Calculated properties

orthorhombic BiNiB3O7 (Aem2), at 600 K | r2SCAN+U | percentage ratio of third-order to harmonic forces under classical thermal sampling: 16 | percent of heat-carrying phonon scattering due to four-phonon processes: 9 | tunnelling contribution as a percentage of thermal conductivity: 16
V2CAs MAX phase | r2SCAN meta-GGA | slope of ω(P) for the highest-energy phonon: 4.2 cm-1/GPa | −d ln ω_max/d ln V: 1.42 | lowest mode Grüneisen constant from 50 cm-1 upwards: 1.15 | bulk modulus (K): 214 GPa
orthorhombic Hg2ZnO3 (Cmc21) | r2SCAN meta-GGA | shortest Zn–O bond length: 1.95 Å | shortest Hg–O bond length: 2.23 Å
orthorhombic Ba2SrO3 (Immm), n-type carriers | HSE06 + spin-orbit coupling | thermopower S with 1e+18 carriers/cm³ at 300 K: -459 μV K⁻¹ | thermopower S with 1e+19 carriers/cm³ at 300 K: -270 μV K⁻¹ | thermopower S with 1e+20 carriers/cm³ at 300 K: -129 μV K⁻¹ | thermopower S with 1e+21 carriers/cm³ at 300 K: -34 μV K⁻¹
monoclinic NiPt2Se6 (C2/m) | HSE06 + spin-orbit coupling | Seebeck coefficient S of the undoped material in its most conductive direction at 300 K: 4 μV K⁻¹ | Seebeck coefficient S of the undoped material in its most conductive direction at 600 K: 1 μV K⁻¹ | Seebeck coefficient S of the undoped material in its most conductive direction at 900 K: 5 μV K⁻¹ | intrinsic S at T = 300 K along the principal axis with the second-largest σ: -258 μV K⁻¹ | intrinsic S at T = 600 K along the principal axis with the second-largest σ: -177 μV K⁻¹ | intrinsic S at T = 900 K along the principal axis with the second-largest σ: -121 μV K⁻¹
BaLaMgSbO6 (F-43m), electrons | r2SCAN + spin-orbit coupling (remark: The electrons are so heavy that they may hop rather than move in bands, which the calculation assumes) | thermopower S with 1e+18 carriers/cm³ at 300 K: -938 μV K⁻¹ | thermopower S with 1e+19 carriers/cm³ at 300 K: -739 μV K⁻¹ | thermopower S with 1e+20 carriers/cm³ at 300 K: -541 μV K⁻¹ | thermopower S with 1e+21 carriers/cm³ at 300 K: -341 μV K⁻¹
orthorhombic Sr2MgBi2 (Cmc21), n-type carriers | r2SCAN + spin-orbit coupling (remark: The undoped crystal's own electrons and holes change the coefficient by 10 μV/K or more up to 10¹⁸ per cm³ at 600 K and up to 10¹⁹ at 900 K, and the second set's often at heavier doping and lower temperature too. Those values hang on the gap, and on giving electrons and holes the same relaxation time. r2SCAN usually makes a gap too narrow. HSE06 gives these bands a gap of 0.47 eV) | maximum S²σ/τ at 900 K for abs(S) ≥ 100 μV/K: 20 ×10¹⁰ W/(m K² s)
orthorhombic Bi3TaO7 (C2221) | r2SCAN meta-GGA (remark: has imaginary modes; without LO-TO splitting) | highest-frequency Γ mode without LO–TO splitting: 858 1/cm
orthorhombic Ca2Al2O5 (Fmmm), at 600 K | r2SCAN meta-GGA | intragranular κ_lat along the a axis (grain size 100 nm): 3.0 W/mK | phonon thermal conductivity in the b direction inside one 100 nm grain: 2.5 W/mK | κ_L along c in a single 100 nm grain: 2.9 W/mK
orthorhombic CsSr2Cl5 (Immm) | r2SCAN+rVV10 | vibrational contribution to the free energy at 50 K: 22 meV atom⁻¹ | vibrational contribution to the free energy at 100 K: 16 meV atom⁻¹ | vibrational contribution to the free energy at 200 K: -9 meV atom⁻¹ | vibrational contribution to the free energy at 298 K: -47 meV atom⁻¹ | vibrational contribution to the free energy at 600 K: -204 meV atom⁻¹ | vibrational contribution to the free energy at 1000 K: -473 meV atom⁻¹
BaSc2S4 (Cmcm), at 300 K | r2SCAN meta-GGA | intragranular κ_lat along the a axis (grain size 100 nm): 3.1 W/mK | phonon thermal conductivity in the b direction inside one 100 nm grain: 1.4 W/mK | κ_L along c in a single 100 nm grain: 2.1 W/mK
orthorhombic Y2BiIrO8 (Cmmm), at 300 K | r2SCAN meta-GGA | intragranular κ_lat along the a axis (grain size 100 nm): 7.3 W/mK | phonon thermal conductivity in the b direction inside one 100 nm grain: 6.0 W/mK | κ_L along c in a single 100 nm grain: 12 W/mK
hexagonal KMn(CO3)F (P-6c2) | r2SCAN+U | shortest C–O bond length: 1.29 Å | shortest Mn–F bond length: 2.11 Å | shortest K–O bond length: 2.78 Å
trigonal SrSbAsO6 (P312) | r2SCAN meta-GGA | average self-force constant of Sr: 103 N/m | average self-force constant of Sb: 630 N/m | average self-force constant of As: 557 N/m | average self-force constant of O: 253 N/m
tetragonal SrCa3Se4 (P4/mmm), at 300 K | r2SCAN+rVV10 | cutoff frequency for 50% of the phonon heat transport: 69 1/cm | cutoff frequency for 90% of the phonon heat transport: 125 1/cm
La2NSeF (C2/m), at 600 K | r2SCAN meta-GGA | lattice contribution to the thermal conductivity parallel to a: 1.1 W/mK | lattice thermal conductivity along the b axis: 2.5 W/mK | κ_ph ∥ c: 1.4 W/mK